First-principles data

[hybrid DFT (HSE06)] barium manganese nickel phosphide (BaMnNiP2) (I-4m2, #119), under +4.5% shear between [001] and [100]: electronic density of states near the Fermi level (within about 0.2 eV) = 0.248 states/eV per atom
[LAK] intermetallic Au3AgSn3 (Cm, #8): electronic density of states near the Fermi level (within about 0.2 eV) = 0.339 states/eV per atom
[DFT (r2SCAN)] scandium indium germanide (Sc5In4Ge) (P4/mmm, #123): electronic density of states near the Fermi level (within about 0.2 eV) = 0.951 states/eV per atom
[r2SCAN+SOC] Ta2GaC (R-3m): electronic density of states near the Fermi level (within about 0.2 eV) = 0.463 states/eV per atom, average band velocity magnitude at E_F = 4.972 10⁵ m/s
[optPBE-vdW] intermetallic Co2PdPt2 (C2/m, #12): electronic density of states near the Fermi level (within about 0.2 eV) = 1.056 states/eV per atom, spin polarization near the Fermi level = -58.78 %, largest atomic spin magnetic moment = 1.863 μB
[DFT (PBEsol)] nickel palladium carbide (NiPd5C2) (C2, #5): electronic density of states near the Fermi level (within about 0.2 eV) = 0.466 states/eV per atom
[DFT (LDA)] Mg2Sc6O (Fm-3m): electronic density of states near the Fermi level (within about 0.2 eV) = 1.139 states/eV per atom
[DFT (r2SCAN)] intermetallic ZrCo4Cu (F-43m, #216), parallel spin configuration: electronic density of states near the Fermi level (within about 0.2 eV) = 1.002 states/eV per atom, spin polarization near the Fermi level = -58.51 %, largest atomic spin magnetic moment = 1.710 μB